Simulation summary

Crystal, Symmetry, System, Theory, Remark, Result, experimental value
Au2Sn, Cmcm, -, r2SCAN, -, volume 21 Å³ per atom, -
Pb₂OIF, "Cmme, no. 67", -, r2SCAN, -, volume 24 Å³ per atom, -
tin hypothiodiphosphate (Sn₂P₂S₆), "R-3, no. 148", -, r²SCAN+rVV10, -, density 3.39 g/cm³; energy above competing phases 65 meV/atom; cohesive energy 3.61 eV/atom, Sn2P2S6 (Pc): density = 3.54 g/cm³ (298 K)
BiTe, Fm-3m, -, r2SCAN, -, magnetic moment 0.0 μB per atom, -
YSiBr, "P-3m1, no. 164", -, rev-vdW-DF2, -, density 4.39 g/cm³; states at Fermi level 0.25 per eV per atom, -
GaBO₂Te, "C2, no. 5", -, r2SCAN, -, formation energy -1.7 eV per atom, -
PdAlGe, "F-43m, no. 216", -, r2SCAN, -, share of sunlight that a flat surface absorbs 36 %; plasmonic quality −ε1/ε2 at 633 nm 0.25; reflectance at 633 nm 48 %; transmittance of daylight through a film 10 nm thick 40 %; contrast of the reflectance between polarisations at 633 nm 0 points; ratio of the second-greatest to the greatest of the three principal plasma energies 1, -
Cs2BaF4, I-42d, -, HSE06, -, theoretical band gap 8.2 eV, -
TcRh₂, "P-3m1, no. 164", -, PBEsol, -, phonon-limited resistivity at 300 K 9 μΩ cm, -
Rb₄BaW₃O₁₂, "P6₃, no. 173", -, "r²SCAN, of the electrons alone, at long wavelengths", -, refractive index 1.575; birefringence 0.006, -
Hf₄Sn₃B₄, "R3m, no. 160", species: O2, r2SCAN, -, energy given off on taking up O2 10.58 eV per molecule; mass that the first step takes up as O2 5.7 %, -
RbGeCl₂F, "Cm, no. 8", -, r²SCAN+rVV10, -, magnetic moment 0.0 μB per atom, -
Rb₂C₆H, "P-3m1, no. 164", -, r²SCAN+rVV10, -, density 2.85 g/cm³; energy above competing phases 3 meV/atom; cohesive energy 5.69 eV/atom; states at Fermi level 0.21 per eV per atom, -
RbBiS2, R-3m, -, r²SCAN+rVV10, -, change of the mean refractive index with pressure 6.72 10⁻³ per GPa; largest stress-optic coefficient 46.3 per TPa; largest acousto-optic figure of merit for longitudinal sound 14.63 10⁻¹⁵ s³/kg; largest Brillouin figure n⁷p²/ρv 468.9 10⁻⁹ m² s/kg, -
Tc2OsZn, Fm-3m, -, r2SCAN, the magnetic order is undecided, largest atomic moment 0.35 μB; magnetisation 0.00 T; size of the spin polarisation at Fermi level 0.0 %; lead of parallel spins over the best other order -4 meV per magnetic atom, -
Y₃P₂Se, "Immm, no. 71", -, PBEsol, -, phonon-limited resistivity at 300 K 15 μΩ cm, -